DFT results

DFT-r2SCAN gives an O atom (bonded to 1 In, 1 Ga and 1 Zn; 3.09 Å from the defect) at an O vacancy (charge 0; the missing O was bonded to 2 In and 2 Ga; nearest metals In at 1.6 Å, Ga at 2.0 Å, Ga at 2.4 Å, In at 2.6 Å and Zn at 2.9 Å) in amorphous InGaZnO4 (a-InGaZnO4) (remark: not checked against measurements; a learned potential made the glass; with the core hole its sign may differ) an initial-state O 1s binding-energy shift (relative to its element's mean in the defect-free film) of -0.06 eV and an initial-state O 1s binding-energy shift (relative to the same atom without the defect) of 0.10 eV.
DFT-r2SCAN predicts that an O atom (bonded to 1 Ga and 2 Zn; to 1 In, 1 Ga and 2 Zn without the defect; 2.45 Å from the defect) at an O vacancy (charge +2; the missing O was bonded to 1 In, 1 Ga and 2 Zn; nearest metals Zn at 2.4 Å, Zn at 2.4 Å, Ga at 2.6 Å, Zn at 3.3 Å and Ga at 3.4 Å) in amorphous In-Ga-Zn oxide (In:Ga:Zn = 1:1:2) (remark: not checked against measurements; a learned potential made the glass; includes a lasting rearrangement of the glass; without the cell's charged background, about 0.2 eV higher per unit of positive charge; with the core hole its sign may differ) has an initial-state O 1s binding-energy shift (relative to its element's mean in the defect-free film) of 0.08 eV and an initial-state O 1s binding-energy shift (relative to the same atom without the defect) of -0.71 eV.
DFT-r2SCAN gives an O atom (bonded to 3 Ga; 3.30 Å from the defect) at an O vacancy (charge 0; the missing O was bonded to 3 Ga; nearest metals Ga at 1.3 Å, Ga at 1.7 Å, Ga at 3.0 Å, Ga at 3.2 Å and Ga at 3.3 Å) in amorphous Ga2O3 (a-Ga2O3) (remark: not checked against measurements; a learned potential made the glass; includes a lasting rearrangement of the glass; with the core hole its sign may differ) an initial-state O 1s binding-energy shift (relative to its element's mean in the defect-free film) of -0.27 eV and an initial-state O 1s binding-energy shift (relative to the same atom without the defect) of -0.32 eV.
DFT-r2SCAN gives an O atom (bonded to 4 Zn; 3.91 Å from the defect) at interstitial H (charge +1; as a hydroxyl; nearest metals Zn at 2.4 Å, Zn at 2.5 Å, Zn at 2.5 Å, Zn at 2.6 Å and Zn at 2.6 Å) in amorphous Ga-Zn oxide (Ga:Zn = 1:5) (remark: not checked against measurements; a learned potential made the glass; without the cell's charged background, about 0.2 eV higher per unit of positive charge; with the core hole its sign may differ) an initial-state O 1s binding-energy shift (relative to its element's mean in the defect-free film) of 0.19 eV and an initial-state O 1s binding-energy shift (relative to the same atom without the defect) of 0.09 eV.
DFT-r2SCAN predicts that an O atom (bonded to 3 In and 1 Zn; 3.83 Å from the defect) at interstitial H (charge +1; as a hydroxyl; nearest metals Ga at 2.4 Å, In at 2.5 Å, Zn at 2.6 Å, In at 2.6 Å and Zn at 3.0 Å) in amorphous InGaZnO_x (In/Ga/Zn molar ratio 2/1/1) (remark: not checked against measurements; a learned potential made the glass; without the cell's charged background, about 0.2 eV higher per unit of positive charge; with the core hole its sign may differ) has an initial-state O 1s binding-energy shift (relative to its element's mean in the defect-free film) of -0.09 eV and an initial-state O 1s binding-energy shift (relative to the same atom without the defect) of -0.04 eV.
DFT-r2SCAN predicts that an O atom (neighbours Zn at 2.05 Å (which has 4 O), In at 2.14 Å (6 O), In at 2.15 Å (5 O), In at 2.18 Å (6 O)) in amorphous In-Ga-Zn oxide (In:Ga:Zn = 2:2:1) (defect-free, quenched sample 8) (remark: not checked against measurements; a learned potential made the glass) has an initial-state O 1s binding-energy shift (relative to its element's mean in the defect-free film) of 0.01 eV.
DFT-r2SCAN predicts that an O atom (bonded to 2 In and 1 Ga; 3.56 Å from the defect) at an O vacancy holding one H (charge +1; as H on metal; the missing O was bonded to 4 In; nearest metals In at 2.1 Å, In at 2.2 Å, In at 2.3 Å, In at 3.0 Å and Ga at 3.3 Å) in amorphous In-Ga-O with In:Ga = 3:1 (remark: not checked against measurements; a learned potential made the glass; without the cell's charged background, about 0.2 eV higher per unit of positive charge; with the core hole its sign may differ) has an initial-state O 1s binding-energy shift (relative to its element's mean in the defect-free film) of -0.07 eV and an initial-state O 1s binding-energy shift (relative to the same atom without the defect) of 0.22 eV.
DFT-r2SCAN gives an O atom (neighbours Zn at 1.87 Å (which has 4 O), Zn at 1.88 Å (4 O), Zn at 1.93 Å (4 O); 2.84 Å from the defect) at an O vacancy holding one H (charge -1; as H on metal; the missing O was bonded to 4 Zn; nearest metals Zn at 1.6 Å, Zn at 1.8 Å, Zn at 1.9 Å, Zn at 2.1 Å and Zn at 2.9 Å) in amorphous Ga-Zn-O with Ga:Zn = 1:2 (remark: not checked against measurements; a learned potential made the glass; it may ionize in a larger cell; metals trap two of the electrons, and in HSE06 such forms are almost never as stable as charge +1; without the cell's charged background, about 0.2 eV higher per unit of positive charge; with the core hole its sign may differ) an initial-state O 1s binding-energy shift (relative to its element's mean in the defect-free film) of -0.78 eV and an initial-state O 1s binding-energy shift (relative to the same atom without the defect) of -0.95 eV.
DFT-r2SCAN predicts that an O atom (bonded to 2 Ga and 1 Zn; 3.50 Å from the defect) at an O vacancy holding two H (charge 0; as two H on metals; the missing O was bonded to 2 Ga and 1 Zn; nearest metals Ga at 1.9 Å, Ga at 2.0 Å, Zn at 2.2 Å, Ga at 3.1 Å and Ga at 3.2 Å) in amorphous InGaZnO_x (In/Ga/Zn molar ratio 1/3/2) (remark: not checked against measurements; a learned potential made the glass; with the core hole its sign may differ) has an initial-state O 1s binding-energy shift (relative to its element's mean in the defect-free film) of 0.40 eV and an initial-state O 1s binding-energy shift (relative to the same atom without the defect) of -0.04 eV.
DFT-r2SCAN predicts that an O atom (neighbours Ga at 1.90 Å (which has 5 O), In at 2.04 Å (5 O), In at 2.15 Å (6 O), Zn at 2.36 Å (4 O); 2.34 Å from the defect) at interstitial H (charge -1; as H on metal; nearest metals Zn at 1.6 Å, Zn at 1.7 Å, In at 2.9 Å, In at 3.1 Å and Zn at 3.3 Å) in amorphous In-Ga-Zn oxide (In:Ga:Zn = 2:1:3) (remark: not checked against measurements; a learned potential made the glass; usually not the lowest form at this charge; without the cell's charged background, about 0.2 eV higher per unit of positive charge; with the core hole its sign may differ) has an initial-state O 1s binding-energy shift (relative to its element's mean in the defect-free film) of -0.17 eV and an initial-state O 1s binding-energy shift (relative to the same atom without the defect) of -0.65 eV.
DFT-r2SCAN predicts that an O atom (bonded to 1 In and 3 Zn; 2.95 Å from the defect) at an O vacancy (charge 0; the missing O was bonded to 2 In and 2 Zn; nearest metals In at 1.7 Å, Zn at 2.2 Å, In at 2.4 Å, Zn at 2.6 Å and Zn at 3.3 Å) in amorphous In-Zn-O with In:Zn = 2:1 (remark: not checked against measurements; a learned potential made the glass; with the core hole its sign may differ) has an initial-state O 1s binding-energy shift (relative to its element's mean in the defect-free film) of -0.17 eV and an initial-state O 1s binding-energy shift (relative to the same atom without the defect) of 0.07 eV.
DFT-r2SCAN gives an O atom (bonded to 3 In and 1 Ga; 2.60 Å from the defect) at an O vacancy (charge 0; the missing O was bonded to 2 In and 2 Ga; nearest metals In at 2.1 Å, In at 2.1 Å, Ga at 2.1 Å, Ga at 2.4 Å and In at 3.5 Å) in amorphous InGaZnO_x (In/Ga/Zn molar ratio 3/2/1) (remark: not checked against measurements; a learned potential made the glass; with the core hole its sign may differ) an initial-state O 1s binding-energy shift (relative to its element's mean in the defect-free film) of 0.26 eV and an initial-state O 1s binding-energy shift (relative to the same atom without the defect) of 0.18 eV.
DFT-r2SCAN predicts that an O atom (bonded to 1 In and 2 Ga; 3.01 Å from the defect) at an O vacancy holding one H (charge +1; as H on metal; the missing O was bonded to 1 In and 3 Ga; nearest metals Ga at 2.0 Å, In at 2.3 Å, Ga at 2.4 Å, Ga at 2.9 Å and In at 3.6 Å) in amorphous In-Ga oxide (In:Ga = 1:5) (remark: not checked against measurements; a learned potential made the glass; without the cell's charged background, about 0.2 eV higher per unit of positive charge; with the core hole its sign may differ) has an initial-state O 1s binding-energy shift (relative to its element's mean in the defect-free film) of -0.09 eV and an initial-state O 1s binding-energy shift (relative to the same atom without the defect) of -0.07 eV.
DFT-r2SCAN predicts that an O atom (bonded to 4 Zn; 3.03 Å from the defect) at an O vacancy holding one H (charge -1; as H on metal; the missing O was bonded to 1 Ga and 2 Zn; nearest metals Ga at 1.9 Å, Zn at 2.0 Å, Zn at 2.5 Å, Zn at 3.5 Å and Zn at 3.6 Å) in amorphous InGaZnO_x (In/Ga/Zn molar ratio 1/1/4) (remark: not checked against measurements; a learned potential made the glass; metals trap two of the electrons, and in HSE06 such forms are almost never as stable as charge +1; includes a lasting rearrangement of the glass; without the cell's charged background, about 0.2 eV higher per unit of positive charge; with the core hole its sign may differ) has an initial-state O 1s binding-energy shift (relative to its element's mean in the defect-free film) of 0.17 eV and an initial-state O 1s binding-energy shift (relative to the same atom without the defect) of 0.16 eV.
DFT-r2SCAN predicts that an O atom (bonded to 2 In and 1 Zn; 3.02 Å from the defect) at an O vacancy (charge 0; the missing O was bonded to 2 In, 1 Ga and 1 Zn; nearest metals Zn at 1.8 Å, In at 1.8 Å, Ga at 2.3 Å, In at 2.6 Å and Zn at 3.3 Å) in amorphous InGaZnO_x (In/Ga/Zn molar ratio 1/3/6) (remark: not checked against measurements; a learned potential made the glass; it may ionize in a larger cell; with the core hole its sign may differ) has an initial-state O 1s binding-energy shift (relative to its element's mean in the defect-free film) of -0.35 eV and an initial-state O 1s binding-energy shift (relative to the same atom without the defect) of -0.01 eV.
DFT-r2SCAN predicts that an O atom (bonded to 2 In, 1 Ga and 1 Zn; 3.51 Å from the defect) at an O vacancy holding one H (charge +1; as H on metal; the missing O was bonded to 1 In, 1 Ga and 2 Zn; nearest metals Zn at 1.9 Å, Zn at 2.0 Å, Ga at 2.9 Å, Ga at 3.0 Å and In at 3.7 Å) in amorphous In-Ga-Zn oxide (In:Ga:Zn = 4:2:3) (remark: not checked against measurements; a learned potential made the glass; includes a lasting rearrangement of the glass; without the cell's charged background, about 0.2 eV higher per unit of positive charge; with the core hole its sign may differ) has an initial-state O 1s binding-energy shift (relative to its element's mean in the defect-free film) of 0.44 eV and an initial-state O 1s binding-energy shift (relative to the same atom without the defect) of -0.03 eV.